Computed values

compound; case; theory; remark; energy of removal at the most favourable site found, using surface ligands where any are needed [eV]
mixed H/Br-terminated Si(110), made from the one-H-per-top-Si-atom surface by replacing 7.2 H per nm² with Br; removal of one surface atom as SiBr2(g), lateral cell area of 1.25 nm²; r2SCAN+rVV10; "not checked against measurements; a rebuilt layer, which a real surface needn't reach; an upper bound"; 4.62